Calculations on BaPd3Si2 [#191] with r2SCAN yield a spectral width of the indefinite-permittivity range of 0.00 eV and a ⟨ε2^inter⟩ (800–2500 nm) of 29.
Calculations on YNi5Si2 [#71] with r2SCAN yield a spectral width of the indefinite-permittivity range of 0.00 eV and a ⟨ε2^inter⟩ (800–2500 nm) of 47.
Calculations on ScMgIrPt [#99] with r2SCAN yield a spectral width of the indefinite-permittivity range of 0.00 eV and a ⟨ε2^inter⟩ (800–2500 nm) of 70.
Calculations on Ni2IrSn [#123] with r2SCAN yield a spectral width of the indefinite-permittivity range of 0.00 eV and a ⟨ε2^inter⟩ (800–2500 nm) of 44.
Calculations on Ca2CoO4 [Immm] with r²SCAN+U yield a spectral width of the indefinite-permittivity range of 0.99 eV and a ⟨ε2^inter⟩ (800–2500 nm) of 4.2.
Calculations on Ca2AgAu4Ge3 [#115] with r2SCAN yield a spectral width of the indefinite-permittivity range of 0.00 eV and a ⟨ε2^inter⟩ (800–2500 nm) of 31.
With r2SCAN, we obtain for BaMgPd [#129] a spectral width of the indefinite-permittivity range of 0.00 eV and a ⟨ε2^inter⟩ (800–2500 nm) of 35.
With r2SCAN, we obtain for Au6ZnBi [#123] a spectral width of the indefinite-permittivity range of 0.00 eV and a ⟨ε2^inter⟩ (800–2500 nm) of 53.
Calculations on ScZr2Cu [#99] with r2SCAN yield a spectral width of the indefinite-permittivity range of 0.00 eV and a ⟨ε2^inter⟩ (800–2500 nm) of 50.
With r2SCAN, we obtain for Ca2Ni2Si [#15] a spectral width of the indefinite-permittivity range of 0.18 eV and a ⟨ε2^inter⟩ (800–2500 nm) of 25.
Calculations on V6CrSi [#38] with r2SCAN yield a spectral width of the indefinite-permittivity range of 0.00 eV and a ⟨ε2^inter⟩ (800–2500 nm) of 54.
With r2SCAN, we obtain for Ba5LaPt4 [#12] a spectral width of the indefinite-permittivity range of 0.00 eV and a ⟨ε2^inter⟩ (800–2500 nm) of 21.
Calculations on RbNi4As3 [#123] with r2SCAN yield a spectral width of the indefinite-permittivity range of 0.62 eV and a ⟨ε2^inter⟩ (800–2500 nm) of 17.
With r2SCAN, we obtain for Hf4CN3 [#166] a spectral width of the indefinite-permittivity range of 0.00 eV and a ⟨ε2^inter⟩ (800–2500 nm) of 17.
With r2SCAN, we obtain for LuNiZn4 [#187] a spectral width of the indefinite-permittivity range of 0.00 eV and a ⟨ε2^inter⟩ (800–2500 nm) of 40.
Calculations on MnNiPdAl [#119] with r2SCAN yield a spectral width of the indefinite-permittivity range of 0.00 eV and a ⟨ε2^inter⟩ (800–2500 nm) of 11.